According to DFT (r2SCAN), TmZr$_2$ (space group P6/mmm) has a density of 7.82 g/cm³ and a states at Fermi level of 0.97 per eV per atom.
At the r2SCAN+rVV10 level, YOI (space group Imm2) shows a density of 5.12 g/cm³ and a cohesive energy of 5.82 eV/atom.
According to r2SCAN+rVV10, Cs$_2$InSb$_2$ (space group Cmcm) has a density of 4.64 g/cm³, an energy above competing phases of 24 meV/atom and a cohesive energy of 2.51 eV/atom.
According to DFT (r2SCAN), Ni$_3$ZnGaGe (space group P$\bar{6}$m2) has a density of 7.70 g/cm³, an energy above competing phases of 24 meV/atom, a cohesive energy of 3.98 eV/atom and a states at Fermi level of 0.46 per eV per atom.